DFT results

According to r2SCAN meta-GGA, Zr3Ga on amorphous ZrO2 (remark: a learned potential made the glass; this method failed a lab check: effective work function on HfO₂) has an effective gate work function φ_m,eff of 3.821 eV. According to r2SCAN meta-GGA, a Mo3Ir/HfO2 gate stack (remark: a learned potential made the glass; this method failed a lab check: effective work function on HfO₂) has an effective gate work function φ_m,eff of 3.955 eV. At the r2SCAN meta-GGA level, a largely disordered Cd/HfO2 gate stack, interfacial oxygen 4.5 nm⁻² (remark: a learned potential made the glass; this method failed its lab check) shows an effective gate work function φ_m,eff of 4.820 eV. According to r2SCAN meta-GGA, a crystalline Ta3Pt/HfSiO4 gate stack, interfacial oxygen 4.5 nm⁻² (remark: a learned potential made the glass; this method failed its lab check) has an effective gate work function φ_m,eff of 4.409 eV. At the r2SCAN meta-GGA level, a largely disordered PbRu/ZrO2 gate stack, interfacial oxygen 2 nm⁻² (remark: a learned potential made the glass; this method failed its lab check) shows an effective gate work function φ_m,eff of 4.570 eV. At the r2SCAN meta-GGA level, a largely disordered LuNi/ZrO2 gate stack (remark: a learned potential made the glass; this method failed its lab check) shows an effective gate work function φ_m,eff of 3.408 eV. At the r2SCAN meta-GGA level, crystalline HfTa on amorphous ZrO2 with 7 O/nm² between them (remark: a learned potential made the glass; this method failed its lab check) shows an effective gate work function φ_m,eff of 3.536 eV. According to r2SCAN meta-GGA, a crystalline Zr3WN4/ZrO2 gate stack, interfacial oxygen 7 nm⁻² (remark: a learned potential made the glass; this method failed its lab check) has an effective gate work function φ_m,eff of 4.159 eV. According to r2SCAN meta-GGA, an Os3W/SiO2 gate stack (remark: a learned potential made the glass) has an effective gate work function φ_m,eff of 4.510 eV, a separated-electrode WF of 4.790 eV and a rigid work of separation of 1.143 J m⁻². According to r2SCAN meta-GGA, a crystalline Mo3AlN4/HfO2 gate stack, interfacial oxygen 7 nm⁻² (remark: a learned potential made the glass; this method failed its lab check) has an effective gate work function φ_m,eff of 4.051 eV. According to r2SCAN meta-GGA, crystalline TiZrN2 on amorphous ZrO2 with 2 O/nm² between them (remark: a learned potential made the glass; this method failed its lab check) has an effective gate work function φ_m,eff of 4.122 eV. At the r2SCAN meta-GGA level, a crystalline AlTa/ZrO2 gate stack, interfacial oxygen 7 nm⁻² (remark: a learned potential made the glass; this method failed its lab check) shows an effective gate work function φ_m,eff of 3.702 eV. At the r2SCAN meta-GGA level, a crystalline Hf3WC4/ZrO2 gate stack, interfacial oxygen 7 nm⁻² (remark: a learned potential made the glass; this method failed its lab check) shows an effective gate work function φ_m,eff of 3.652 eV. At the r2SCAN meta-GGA level, a largely disordered AlSc/ZrO2 gate stack, interfacial oxygen 4.5 nm⁻² (remark: a learned potential made the glass; this method failed its lab check) shows an effective gate work function φ_m,eff of 3.443 eV. According to r2SCAN meta-GGA, a Pb3Sc/Al2O3 gate stack (remark: a learned potential made the glass; this method failed a lab check: effective work function on HfO₂) has an effective gate work function φ_m,eff of 3.763 eV. According to r2SCAN meta-GGA, a largely disordered BaLa/ZrO2 gate stack (remark: a learned potential made the glass; this method failed its lab check) has an effective gate work function φ_m,eff of 3.585 eV.